According to r²SCAN+rVV10, 2H-WS2 [P63/mmc] (+2.4% shear strain between [11-20] and [1-100]) has a computed band gap of 1.20 eV. As measured, unstrained WS2 (2H, P63/mmc) has a band gap of 1.4 eV (bulk, indirect).